Computed values

Formula, Method, Calculated band-gap energy [eV], expt.
α-molybdenum diboride, DFT-PBEsol, 0.00, "band gap = 0 eV (hexagonal, metallic, no gap)"